Simulation summary

formula; space group; system; method; remark; result
SnVSbO₆; #163; -; r²SCAN + SOC; -; "MCA constant -0.12 MJ/m³; MAE -0.075 meV per magnetic atom"
ordered In₀.₂₅Ga₀.₇₅As; #215; Gaᵢ; HSE06; -; "trap level Et − Ev (0/+1) 1.00 eV; donor ionization energy (0/+1) 0.00 eV"
Ba₂Cu₂Si; #166; -; r²SCAN+rVV10; -; DOS(EF) 0.29 per eV per atom
WNi₂RhPt; #11; -; r²SCAN; -; "asymmetry parameter of the electric field gradient at W 0.43; asymmetry parameter of the electric field gradient at Rh 0.21; electric field gradient Vzz at Pt -5.62 ×10²¹ V/m²; asymmetry parameter of the electric field gradient at Pt 0.60"
La₂AuGaSe₅; #36; 197Au Mössbauer parameters; r²SCAN+rVV10; -; "Mössbauer quadrupole splitting of gold 4.12 mm/s; electric field gradient Vzz at Au 38.4 ×10²¹ V/m²; asymmetry parameter of the electric field gradient at Au 0.26"
Ca₂ZrIr₃; #194; 193Ir Mössbauer parameters; r²SCAN; -; "Mössbauer quadrupole splitting of iridium 4.92 mm/s; electric field gradient Vzz at Ir 31.6 ×10²¹ V/m²; asymmetry parameter of the electric field gradient at Ir 0.24"
Ge5Te4Se; C2/m; -; r²SCAN + SOC; The undoped crystal's own electrons and holes change the coefficient by 10 μV/K or more up to 10¹⁸ per cm³ at 300 K, up to 10¹⁹ at 600 K and up to 10²⁰ at 900 K, and the second set's often at heavier doping and lower temperature too. Those values hang on the gap, and on giving electrons and holes the same relaxation time. r2SCAN usually makes a gap too narrow. HSE06 gives these bands a gap of 0.27 eV; "undoped thermopower at 600 K with ∇T along the direction of best electrical conduction 94 μV K⁻¹; undoped thermopower at 900 K with ∇T along the direction of best electrical conduction 58 μV K⁻¹"
Y₃PdN; #63; -; r²SCAN; -; "electric field gradient Vzz at N 0.63 ×10²¹ V/m²; asymmetry parameter of the electric field gradient at N 0.60; unsigned quadrupole coupling constant (QCC) of N 0.311 MHz; highest N NQR frequency 0.281 MHz"
Ba₃Fe₂AlO₉; #164; -; r²SCAN; -; "Curie temperature TC 290 K; stiffness constant D in the magnon dispersion E = Dq² 175 meV Å²; micromagnetic exchange stiffness 2.9 pJ/m"
Cu₂HgSiTe₃S; #8; -; r²SCAN+rVV10; -; "r.m.s. amplitude of vibration of sulfur parallel to the a axis at 298 K 0.103 Å; rms displacement u_rms of S along [010] at T = 298 K 0.108 Å; root-mean-square displacement of sulfur along the c axis at 298 K 0.096 Å"
amorphous Si₂N₂O; -; Pd_Si; HSE06; "this method missed its lab check in oxides; a learned potential made the glass; only 3 of 6 sites gave a value"; σ[ε_vert(0→+1) − E_VBM] over sites 0.30 eV
Sc2Cr2O7; C2/m; -; r²SCAN + SOC; -; "MCA constant 0.010 MJ/m³; MAE 0.0045 meV per magnetic atom"
Ba₃Rh₂HfO₉; #164; -; r²SCAN; -; "stiffness constant D in the magnon dispersion E = Dq² 559 meV Å²; micromagnetic exchange stiffness 2.2 pJ/m"
Sr₂IrPt₃Ga₄; #115; -; r²SCAN; -; "unsigned quadrupole coupling constant (QCC) of Ir 282 MHz; highest Ir NQR frequency 141 MHz"
SiO₂ (101̄0) [P3₂21] with a Nb₂GaC (0001) [P6₃/mmc] overlayer; -; -; r²SCAN+rVV10; -; potential step due to the interface dipole 0.84 eV
Mg₂FePtO₆; #146; -; r²SCAN+U; -; "root-mean-square displacement of oxygen along the c axis at 298 K 0.077 Å; u_rms,⊥c(O, 298 K) 0.072 Å"